Compound & Space group & Case & Functional & out-of-plane strain ε_⊥ for the (001) orientation [%] \\
\hline
rutile titanium(IV) oxide & - & +3.6% biaxial strain in the (001) plane & PBEsol & -1.953 \\
tetragonal ordered Hf₀.₅Ti₀.₅O₂ & I4̄m2, No. 119 & +2% biaxial strain in the (001) plane & PBEsol & -2.505 \\